First-principles data

At the DFT (PBEsol) level, Ga₆P₅As (C2, no. 5) shows a one-third of the trace of the high-frequency dielectric tensor of 11.06 and a direction-averaged n(0) of 3.326.

According to HLE16, Ca₄GeS₅ (I4, no. 79) has a calculated direct band gap of 3.290 eV.

At the DFT (PBEsol) level, the V_Se (q = 0) defect in CdZnSeTe (R3m, no. 160) (28-atom supercell, elemental reference states) shows an E_form of 2.64 eV.

According to r2SCAN+D3(BJ), Cu₂GeO₃(010) surface (Cc, no. 9) (15.9 Å thick film) (remark: doubtful: the cells may differ in a second way, such as a distortion that only some of them made, so their differences needn't come from the stated change) has an ionisation energy of 5.54 eV.